amorphous HfO2 (6.7 OH nm⁻²) with co-adsorbed WCl4 and Cl from WCl5 dissociation, reaction WCl4* + H2 → WHCl3* + HCl, surface cell area 1.19 nm², p = 10 Pa by transition-state theory on rev-vdW-DF2//r2SCAN+rVV10 (remark: not checked against measurements; one patch of a glass that a learned potential made) -> lg(r_net / s⁻¹) per site, competing pathways excluded, T = 150 °C -11.7, lg(r_net / s⁻¹) per site, competing pathways excluded, T = 250 °C -9.0, lg(r_net / s⁻¹) per site, competing pathways excluded, T = 350 °C -7.1, lg(r_net / s⁻¹) per site, competing pathways excluded, T = 450 °C -5.8
W (110), bare, reaction Mo(cht)(CO)3 → Mo(cht)(CO)2* + CO* (Mo(cht)(CO)3 = tricarbonyl(cycloheptatriene)molybdenum) at a full inhibitor layer of butanal (bound by butanal → C4H7O* + ½ H2; 4.0 per nm²), less one molecule per cell,, surface cell area 1.48 nm², p = 10 Pa by transition-state theory on optB88-vdW//r2SCAN+rVV10 (remark: not checked against measurements; a higher saddle may lie on the way; a spectator ligand has slipped on or left its metal; from a constrained structure, not a true saddle; the inhibitors move aside, over an unknown barrier; the product can fall back, so it assumes a further step that takes 1 s; with estimated vibrations) -> lg(r_net / s⁻¹) per site, competing pathways excluded, T = 150 °C -0.5, lg(r_net / s⁻¹) per site, competing pathways excluded, T = 250 °C -0.5, lg(r_net / s⁻¹) per site, competing pathways excluded, T = 350 °C -0.5
Ru (10-10), bare, reaction [C6H6N]* + MoCl5 → Cl* + [C6H6N]MoCl4* at a full inhibitor layer of aniline (bound by aniline → C6H6N* + ½ H2; 3.3 per nm²), surface cell area 0.92 nm², p = 10 Pa by transition-state theory on optB88-vdW//r2SCAN+rVV10 (remark: not checked against measurements; each molecule is taken to wait as the bound ion; its electronic state is in doubt; r2SCAN+rVV10's magnetism here may be an artefact; the adsorbed precursor is ionized, so this holds only at about one per cell; the product can fall back, so it assumes a further step that takes 1 s; with estimated vibrations) -> lg(r_net / s⁻¹) per site, competing pathways excluded, T = 250 °C -4.2, lg(r_net / s⁻¹) per site, competing pathways excluded, T = 400 °C -4.0, lg(r_net / s⁻¹) per site, competing pathways excluded, T = 550 °C -5.7
amorphous SiO2 with 4.1 OH per nm², reaction O-H* + Ir(MeCp)(chd) → O-Ir(chd)* + MeCpH (Ir(MeCp)(chd) = (1,3-cyclohexadiene)(methylcyclopentadienyl)iridium) at a full inhibitor layer of (dimethylamino)trimethylsilane (bound by SiMe3(NMe2) + H* → SiC3H9* + C2H7N; 2.8 per nm²), 1.45 nm² cell, gas at 10 Pa by transition-state theory on ωB97M-V//r2SCAN+rVV10 (remark: not checked against measurements; from a constrained structure, not a true saddle; one patch of a glass that a learned potential made; the final products' energy is unknown; the slab has a lower form; with estimated vibrations) -> lg(r_net / s⁻¹) per site, competing pathways excluded, T = 150 °C -39.6, lg(r_net / s⁻¹) per site, competing pathways excluded, T = 250 °C -32.2, lg(r_net / s⁻¹) per site, competing pathways excluded, T = 350 °C -27.2
clean TiN(100), reaction Si2Cl6 → Si(SiCl3)Cl2* + Cl* at a full inhibitor layer of aniline (bound by aniline → C6H6N* + ½ H2; 4.5 per nm²), surface cell area 1.78 nm², p = 10 Pa by transition-state theory on rev-vdW-DF2//r2SCAN+rVV10 (remark: not checked against measurements; from a constrained structure, not a true saddle; its electronic state is in doubt; the product can fall back, so it assumes a further step that takes 1 s; the top may be a constrained point on the way into the layer; with estimated vibrations) -> lg(r_net / s⁻¹) per site, competing pathways excluded, T = 250 °C -25.3, lg(r_net / s⁻¹) per site, competing pathways excluded, T = 400 °C -22.8, lg(r_net / s⁻¹) per site, competing pathways excluded, T = 550 °C -21.1
Cu (111), bare, reaction HfCp2Me2 → HfC11H13* + CH3* (HfCp2Me2 = bis(cyclopentadienyl)dimethylhafnium) at a full inhibitor layer of aniline (bound by aniline → C6H6N* + ½ H2; 5.4 per nm²), less one molecule per cell,, surface cell area 1.48 nm², p = 10 Pa by transition-state theory on optB88-vdW//r2SCAN+rVV10 (remark: not checked against measurements; a surface atom is drawn up, over an unknown barrier; from a constrained structure, not a true saddle; the final products' energy is unknown; with estimated vibrations) -> lg(r_net / s⁻¹) per site, competing pathways excluded, T = 150 °C -45.8, lg(r_net / s⁻¹) per site, competing pathways excluded, T = 250 °C -37.4, lg(r_net / s⁻¹) per site, competing pathways excluded, T = 350 °C -31.7